{"formula": "HfZr2Ag", "sg": "P4/mmm", "case": "(110) surface, 4.4 Å film", "xc": "LDA", "remark": "doubtful: it includes the strain energy of another functional's geometry", "surface energy [J/m2]": 1.9}
{"formula": "AuCsC2", "sg": "P4/mmm, No. 123", "case": "(110) surface, 6.7 Å thick layer", "xc": "HSE06", "ionization energy [eV]": 5.1}
{"formula": "Ni4PtFeMn4", "sg": "P4/m, No. 83", "xc": "PET-OMat-S (machine-learned potential)", "shear modulus (Hill average) [GPa]": 36.37, "Young's modulus (Hill average) [GPa]": 101.5, "elastic constant C11 [GPa]": 241.2, "elastic constant C12 [GPa]": 111.7, "elastic constant C13 [GPa]": 151.3, "elastic constant C33 [GPa]": 163.8}
{"formula": "AgCo4MnTe5Se3", "sg": "Cm", "xc": "PBEsol+DMFT", "largest lasting moment of a d shell in the paramagnet [μB]": 3.842, "largest instantaneous moment of a d shell [μB]": 3.947}
{"formula": "ZnY2Sb4", "sg": "P-4m2, No. 115", "case": "neutral antisite Zn on the Sb sublattice (Zn_Sb) (site 2 of 3), 28-site supercell, all Δμ = 0 relative to the elemental phases", "xc": "SG4", "remark": "doubtful: it includes the strain energy of another functional's geometry", "defect formation energy [eV]": 0.8}
{"formula": "SnZnSi2O7", "sg": "C2/c, No. 15", "xc": "evGW@r2SCAN", "calculated widest gap near the Fermi level [eV]": 6.369, "calculated gap between filled and empty levels [eV]": 6.369}
{"formula": "Sn2Hf3S3Se7", "sg": "P3m1, No. 156", "case": "Cl on the S site (Cl_S) (site 2 of 3), 1 of 9 replaced", "xc": "PBEsol", "remark": "doubtful", "net spin moment of the cell [μB]": 0.000, "largest spin moment on one atom [μB]": 0.000}
{"formula": "CdNi4Lu", "sg": "F-43m, No. 216", "case": "neutral vacant Lu site (Va_Lu), 24-atom supercell", "xc": "HSE06", "density of states within about 0.4 eV of the Fermi level [states/eV per atom]": 0.592}